According to r2SCAN, cubic ScCo$_3$B (Pm$\bar{3}$m) (remark: the magnetic order is undecided) has a highest magnetic moment on any atom of 1.06 μ_B, a magnetic polarization J of 0.07 T, an absolute DOS spin polarization at E$_F$ of 2 % and a ferromagnetic stabilization energy relative to the lowest competing magnetic order of -1 meV per magnetic atom.
At the r2SCAN level, triclinic CeHf$_6$O$_9$N$_3$ (P1) (remark: the magnetic order is undecided) shows a highest magnetic moment on any atom of 0.89 μ_B, a magnetic polarization J of 0.05 T and a ferromagnetic stabilization energy relative to the lowest competing magnetic order of 0.0 meV per magnetic atom.